First-principles data

We ran r2SCAN meta-GGA on La2Fe9Al (Cmmm, no. 65) and found that its field gradient Vzz (La) is -7.20 ×10²¹ V/m², its field gradient's asymmetry (La) is 0.96, its quadrupole coupling size (La) is 35.9 MHz, its highest NQR line (La) is 6.92 MHz, its field gradient Vzz (Al) is 2.51 ×10²¹ V/m² and its field gradient's asymmetry (Al) is 0.75.